Q: What does HSE06 give for Ba-site Ru (Ru_Ba) in rhombohedral BaTiO₃ in R3m, rhombohedral?
A: The minimum Ru–O interatomic distance in charge state 0 is 1.97 angstrom, the off-centre displacement of the Ru atom at charge 0 is 1.04 angstrom, the minimum Ru–O interatomic distance in charge state -1 is 2.02 angstrom, the off-centre displacement of the Ru atom at charge -1 is 1.66 angstrom, the minimum Ru–O interatomic distance in charge state -3 is 2.07 angstrom and the off-centre displacement of the Ru atom at charge -3 is 1.81 angstrom.

Task: estimate the DD-RSH-CAM result for Ru on Dy's site in bixbyite Dy2O3 (on the 8a site with 6 O neighbours at a mean 2.28 Å).
Answer: minimum Ru–O interatomic distance in charge state +1 2.02 angstrom, off-centre displacement of the Ru atom at charge +1 0.00 angstrom, minimum Ru–O interatomic distance in charge state 0 2.10 angstrom, off-centre displacement of the Ru atom at charge 0 0.00 angstrom, minimum Ru–O interatomic distance in charge state -1 2.23 angstrom and off-centre displacement of the Ru atom at charge -1 0.00 angstrom